First-principles data

ωB97M-V/SMD//B3LYP-D4 with no outer waters predicts that [Si(C7H5O3)(OH)3]⁰(aq) (tetrahedral, singlet, ligand bound by 1 carboxyl O, protonated at phenolic O; ligand, in any protonation state: salicylate) has an IAO charge on Si of 1.98 e, an intrinsic atomic orbital charge on the salicylate ligand of -0.55 e, a mean partial charge per coordinated hydroxide in the intrinsic atomic orbital basis of -0.48 e and a q_IAO(most positive H) of 0.434 e.
ωB97M-V/SMD//B3LYP-D4 with no outer waters gives [Si(C4H4O5)(OH)2(H2O)]⁰(aq) (trigonal bipyramidal, singlet, ligand bound by 1 alcohol O and 1 carboxyl O, protonated at carboxyl O; ligand, in any protonation state: L-malate) an IAO charge on Si of 1.89 e, an intrinsic atomic orbital charge on the L-malate ligand of -1.14 e, a mean partial charge per coordinated hydroxide in the intrinsic atomic orbital basis of -0.49 e, an aqua ligand charge (IAO) of 0.22 e and a q_IAO(most positive H) of 0.451 e.